Simulation summary

* (110)-oriented GaCo2Ir surface in F-43m, film thickness 6.2 Å: r²SCAN average nearest-neighbor distance ⟨d_NN⟩ 2.492 Å, slab thickness between the outermost nuclei 4.467 Å, shortest interatomic distance d_min 2.453 Å
* Zn4Mg3S7 in Cm, neutral F(i), 42-atom supercell, elemental reference states: rev-vdW-DF2 (remark: doubtful: it includes the strain energy of another functional's geometry) ΔE_f -2.31 eV
* PdTa in P4/mmm: AM05 (remark: doubtful: it includes the strain energy of another functional's geometry) formation energy -0.31 eV/atom
* Co4MoTi5 in P4/mmm, Zr(Ti) (site 2 of 3), site fraction 1/20: r²SCAN lattice parameter a 3.042 Å, unit cell dimension c 14.70 Å, mean distance between the dopant and its 14 nearest neighbours 2.803 Å, relative change in volume per atom 1.119 %
* (101)-oriented AuZr4Ge surface in P4/mcc, film thickness 6.3 Å: r²SCAN density of electronic states g(E) within roughly 0.2 eV on either side of the Fermi level 1.180 states/eV per atom
* Pd6ZrSi4 in P-6m2, Pt(Pd) (11-fold site), site fraction 1/36: rev-vdW-DF2 (remark: doubtful: it includes the strain energy of another functional's geometry) substitutional energy -0.19 eV
* OsScCa2O6 in P21/c: GGA-PBEsol (remark: not the ground state; doubtful: two programs disagree under PBEsol) largest on-site spin moment 1.223 μB
* ZrBrCl in R3m, two-dimensional crystal, thickness 1 layer: rVV10 electron band mass 0.89 m_0
* Cr5V3 in Cmmm, Nb(V) (site 1 of 2), site fraction 1/12: optB88-vdW (remark: doubtful: it includes the strain energy of another functional's geometry) substitutional energy 0.66 eV
* AlZn2Pt in P63/mmc: vdW-DF-cx density of electronic states g(E) within roughly 0.4 eV on either side of the Fermi level 0.219 states/eV per atom
* modified-fluorite RuO2, Se(Ru), with 25% selenium: r²SCAN density of electronic states g(E) within roughly 0.4 eV on either side of the Fermi level 0.572 states/eV per atom
* Sc6TaO12 in R-3: SevenNet-l3i5 (machine-learned potential) (remark: without LO-TO splitting) highest Γ-point phonon frequency 739 cm^-1
* SnPd14Sb in P4/mmm, neutral V(Pd) (site 3 of 5), 32-atom supercell, elemental reference states: r²SCAN ΔE_f 0.47 eV
* TaHfSi in Ima2: HISS calculated band gap 0.00 eV
* AgRbBr3 in I4/m: LDA density of electronic states g(E) within roughly 0.4 eV on either side of the Fermi level 0.259 states/eV per atom
* (11-20)-oriented Zn2Cd3SeTe4 surface in R3m, film thickness 8.8 Å: SCAN+rVV10 IP 5.56 eV
* Pt2Zr2Mg in P4/mbm, neutral V(Zr), supercell of 30 atoms: OFR2 density of electronic states g(E) within roughly 0.4 eV on either side of the Fermi level 0.717 states/eV per atom
* NiTb2As2 in P63/mmc, Co(Ni), site fraction 1/6: GGA-PBEsol lattice parameter a 4.059 Å, unit cell dimension c 13.96 Å, mean distance between the dopant and its 3 nearest neighbours 2.341 Å, relative change in volume per atom -0.258 %
* Pt4La3Ge2 in C2/m, neutral Ge(i), 27-atom supercell, elemental reference states: LDA (remark: doubtful: it includes the strain energy of another functional's geometry) ΔE_f -0.35 eV
* (110)-oriented PtRhMo surface in I4mm, film thickness 3.9 Å: MACE-MPA-0 (machine-learned potential) surface energy per unit area 2.39 J m⁻²
* Ca2AuGe2 in C2/m, Sr substituting for Ca (11-fold site), 1 in 12: BEEF-vdW (remark: doubtful: it includes the strain energy of another functional's geometry) substitutional energy 0.05 eV
* La3MnGa3Ge2 in P-62m, (10-10) surface, 12.4 Å film: PBEsol+DMFT (remark: not the ground state) maximum long-time d-shell magnetic moment in the paramagnetic phase 2.925 μB, largest instantaneous d-shell moment m_inst 3.219 μB
* FeNaCs2Br6 in I4/mmm, Ba(Cs), site fraction 1/6: HSE (remark: not the ground state) M_tot per cell 14 μB, largest on-site spin moment 4.036 μB
* In4PdSr in P21/m: r²SCAN density of electronic states g(E) within roughly 0.4 eV on either side of the Fermi level 0.367 states/eV per atom